Calculated properties

Q: What does ωB97X-D3(BJ) give for the exchange reaction RuOF4(g) + AlH(CH3)2(g) → RuH(O)F3(g) + Al(CH3)2F(g)?
A: The length of the new aluminum–fluorine bond in the second reaction product is 1.67 angstrom, the Mayer bond order of the new Al-F bond in the second product is 1.06 and the Hirshfeld (stockholder) charge on the second product's Al atom is 0.65 e.